DFT results

1. Zr3Hf2NbN6 (space group P3m1): r2SCAN meta-GGA ρ 9.566 g/cm³, average distance from each atom to its closest neighbor 2.253 Å, unit cell dimension a 3.204 Å, length of lattice vector c 15.76 Å, mean bond length between the Hf site and its 6 nearest neighbours 2.238 Å
2. AsTaO4 (space group I41/a, No. 88): r2SCAN+D3(BJ) orientationally averaged electronic relative permittivity ε_r,∞ 7.484, direction-averaged n(0) 2.736, optical anisotropy Δn (n_e − n_o) -0.316